Simulation summary

| Crystal | Space group | Case | Theory | Result |
|---|---|---|---|---|
| MnFe4Ni15 | P4/mmm | Mo substituting for Fe (site 1 of 2), 25% Mo | DFT-PBEsol | density of electronic states g(E) within roughly 0.4 eV on either side of the Fermi level 0.899 states/eV per atom; spin polarisation near the Fermi level -29.87 %; total spin magnetic moment of the cell 19.04 μB; maximum spin magnetic moment on a single atom 3.330 μB |
| Zr3PdZn8 | Cm | neutral Zn vacancy (site 1 of 4), 36-atom cell | BEEF-vdW | density of electronic states g(E) within roughly 0.4 eV on either side of the Fermi level 0.623 states/eV per atom |
| TaSiGe | #151 | - | HSEsol | density of electronic states g(E) within roughly 0.4 eV on either side of the Fermi level 0.248 states/eV per atom; isotropic shear modulus μ (Hill approximation) 146.4 GPa; isotropic Young's modulus in the Voigt–Reuss–Hill (VRH) scheme 350.9 GPa; Poisson's ratio (Hill) 0.199; v_L (polycrystal) 6.091 km/s; isotropic aggregate V_S 3.736 km/s |
| Ca2AgIn8 | #123 | Ge substitutional on In (site 2 of 3), 1 in every 32 substituted | DFT (r2SCAN) | density of electronic states g(E) within roughly 0.4 eV on either side of the Fermi level 0.406 states/eV per atom |
| Ti3Sb | #140 | - | hybrid DFT (HSE06) | density of electronic states g(E) within roughly 0.4 eV on either side of the Fermi level 0.704 states/eV per atom |
| Ca4Pt8Al5GaSi2 | #35 | long dopant–dopant distance | HSEsol | density of electronic states g(E) within roughly 0.4 eV on either side of the Fermi level 0.375 states/eV per atom |
| Y8Ge3PS4 | #166 | neutral interstitial Ge, supercell of 32 atoms | DFT (r2SCAN) | density of electronic states g(E) within roughly 0.4 eV on either side of the Fermi level 0.224 states/eV per atom |
| Sc2PdAg | P4/mmm | neutral Ag vacancy, 32-atom cell | DFT-PBEsol | density of electronic states g(E) within roughly 0.4 eV on either side of the Fermi level 0.887 states/eV per atom |
| FeCoAl | P3m1 | - | DFT (r2SCAN) | density of electronic states g(E) within roughly 0.4 eV on either side of the Fermi level 0.675 states/eV per atom; spin polarisation near the Fermi level -41.40 %; maximum spin magnetic moment on a single atom 2.828 μB |
| Nb8AgAu23 | #107 | - | DFT (r2SCAN) | density of electronic states g(E) within roughly 0.4 eV on either side of the Fermi level 0.516 states/eV per atom |
| ikunolite (Bi4S3) | - | P substitutional on S (6-fold site), 1 in every 12 substituted | OFR2 | density of electronic states g(E) within roughly 0.4 eV on either side of the Fermi level 0.166 states/eV per atom |
| Y3PtAuAgIn3 | #143 | - | r2SCAN+D3(BJ)-ATM | density of electronic states g(E) within roughly 0.4 eV on either side of the Fermi level 0.391 states/eV per atom |
| La2Pt3NiGa4 | #115 | neutral Ni-on-Pt antisite defect (4-fold site), supercell of 30 atoms | r2SCAN+rVV10 | density of electronic states g(E) within roughly 0.4 eV on either side of the Fermi level 0.658 states/eV per atom |
| ZrIrCo4 | #216 | - | vdW-DF | density of electronic states g(E) within roughly 0.4 eV on either side of the Fermi level 1.311 states/eV per atom; spin polarisation near the Fermi level -60.51 %; maximum spin magnetic moment on a single atom 1.463 μB |
| Fe3S | #82 | - | HISS | density of electronic states g(E) within roughly 0.4 eV on either side of the Fermi level 0.174 states/eV per atom; spin polarisation near the Fermi level -76.16 %; maximum spin magnetic moment on a single atom 3.012 μB |
| NbNi2Al | #194 | neutral Ni-on-Nb antisite defect, supercell of 32 atoms | MS0 | density of electronic states g(E) within roughly 0.4 eV on either side of the Fermi level 0.603 states/eV per atom |